DFT results

compound & case & theory & remark & BE(O 1s) relative to E_vac of the surface prior to adsorption (single-line experimental calibration) [eV] & EB(O 1s) − EB(substrate O 1s) [eV] & O 1s XPS shift due to initial-state effects, measured from the substrate's own peak [eV] & O 1s core-level shift from the substrate line (final-state part only) [eV] \\
\hline
a-InGaZnO4 with OH coverage of 6.9 nm⁻² & surface O atom (bonded to Ga and In, and to Ga of the adsorbate; 0.4 Å below the adsorbate-free surface's top heavy atom) beside the adsorbed product of the step O-GaEt2* + H2O → O-GaEt(OH)* + C2H6 (earlier: GaEt3 binds at O-H and loses Et as C2H6), adsorbed at an areal density of 0.86/nm² & r2SCAN ΔSCF on r2SCAN+rVV10 geometries & its lab check passed, but had no case like this; one small patch, and a learned potential made the glass; the surface is metastable, as it has a lower form; the product may have lower forms & 534.99 & 0.45 & 0.06 & 0.39 \\